GGA-PBEsol predicts that Al0.67Sc0.33N (wurtzite), La content 12.5% of cation sites (stress-free, one quasi-random Al26Sc16La6N48 cell, single domain) (remark: the same calculation in r2SCAN+rVV10 missed its lab check) has a d33 of 25.2 pm/V, a d31 of -10.3 pm/V, a d15 of -5.6 pm/V and a d33,f piezo coefficient of a clamped thin film (c-axis direction) of 12.57 pm/V. DFT-LDA gives GaN (wurtzite), In content 33.3% of cation sites (stress-free, one quasi-random Ga32In16N48 cell, single domain) (remark: the same calculation in r2SCAN+rVV10 missed its lab check) a d33 of 4.3 pm/V, a d31 of -2.2 pm/V, a d15 of -4.9 pm/V and a d33,f piezo coefficient of a clamped thin film (c-axis direction) of 2.92 pm/V. HSE gives vacancy-compensated Ca-doped Pca2₁ HfO2, Ca on 6.25% of cation sites and vacancies on 3.12% of O sites (stress-free, one quasi-random Hf30Ca2O62 cell, single domain, axis 1 the long one and 3 along the polarization as counted from fluorite) (remark: not checked against measurements) a d33 of -1.2 pm/V, a d31 of -2.9 pm/V, a d32 of -2.2 pm/V, a d15 of -3.5 pm/V, a d24 of 4.9 pm/V and a d33,f piezo coefficient of a clamped thin film (c-axis direction) of -2.64 pm/V. GGA-PBEsol predicts that AlN (wurtzite), Y content 8.33% of cation sites (stress-free, one quasi-random Al44Y4N48 cell, single domain) (remark: the same calculation in r2SCAN+rVV10 missed its lab check) has a d33 of 8.7 pm/V, a d31 of -3.6 pm/V, a d15 of -3.6 pm/V and a d33,f piezo coefficient of a clamped thin film (c-axis direction) of 5.99 pm/V. HSE gives vacancy-compensated Nd-doped Pca2₁ HfO2, Nd on 18.8% of cation sites and vacancies on 4.69% of O sites (stress-free, one quasi-random Hf26Nd6O61 cell, single domain, axis 1 the long one and 3 along the polarization as counted from fluorite) (remark: not checked against measurements; the polar phase is strongly distorted) a d33 of -1.1 pm/V, a d31 of -2.8 pm/V, a d32 of -0.5 pm/V, a d15 of 0.9 pm/V, a d24 of 4.1 pm/V and a d33,f piezo coefficient of a clamped thin film (c-axis direction) of -2.05 pm/V. r²SCAN+rVV10 predicts that wurtzite AlN with Sc on 20.8% of the cation sites (stress-free, one quasi-random Al38Sc10N48 cell, single domain) has a d33 of 11.7 pm/V, a d31 of -4.5 pm/V, a d15 of -2.7 pm/V and a d33,f piezo coefficient of a clamped thin film (c-axis direction) of 7.56 pm/V. GGA-PBEsol predicts that GaN (wurtzite), Mg content 16.7% and Ta content 8.33% of cation sites (stress-free, one quasi-random Ga36Mg8Ta4N48 cell, single domain) (remark: the same calculation in r2SCAN+rVV10 missed its lab check) has a d33 of 5.0 pm/V, a d31 of -2.2 pm/V, a d15 of -3.4 pm/V and a d33,f piezo coefficient of a clamped thin film (c-axis direction) of 3.55 pm/V. r²SCAN gives polar orthorhombic (Pca21) Hf0.5Zr0.5O2 with Ca on 6.25% of the cation sites and W on 6.25% of the cation sites (stress-free, one quasi-random Hf14Zr14Ca2W2O64 cell, single domain, axis 1 the long one and 3 along the polarization as counted from fluorite) (remark: not checked against measurements) a d33 of -2.0 pm/V, a d31 of -6.4 pm/V, a d32 of -2.1 pm/V, a d15 of -4.6 pm/V, a d24 of 8.0 pm/V and a d33,f piezo coefficient of a clamped thin film (c-axis direction) of -4.28 pm/V. DFT-LDA predicts that AlN (wurtzite), Dy content 16.7% of cation sites (stress-free, one quasi-random Al40Dy8N48 cell, single domain) (remark: the same calculation in r2SCAN+rVV10 missed its lab check) has a d33 of 10.6 pm/V, a d31 of -4.6 pm/V, a d15 of -4.5 pm/V and a d33,f piezo coefficient of a clamped thin film (c-axis direction) of 6.62 pm/V. GGA-PBEsol gives wurtzite AlN with 16.7% La on the cation sublattice, the La atoms filling neighboring basal planes in turn (stress-free, Al40La8N48 cell, single domain) (remark: the same calculation in r2SCAN+rVV10 missed its lab check; uncertain, as one strain is very soft) a d33 of 8.5 pm/V, a d31 of -3.6 pm/V and a d15 of -36.8 pm/V. r²SCAN+rVV10 predicts that AlN (wurtzite), La content 4.17% of cation sites (stress-free, one quasi-random Al46La2N48 cell, single domain) (remark: this method missed its lab check) has a d33 of 5.7 pm/V, a d31 of -2.4 pm/V, a d15 of -3.9 pm/V and a d33,f piezo coefficient of a clamped thin film (c-axis direction) of 4.33 pm/V. DFT-LDA predicts that AlN (wurtzite), Li content 4.17% and V content 4.17% of cation sites (stress-free, one quasi-random Al44Li2V2N48 cell, single domain) (remark: the same calculation in r2SCAN+rVV10 missed its lab check) has a d33 of 7.6 pm/V, a d31 of -3.0 pm/V, a d15 of -2.9 pm/V and a d33,f piezo coefficient of a clamped thin film (c-axis direction) of 5.53 pm/V.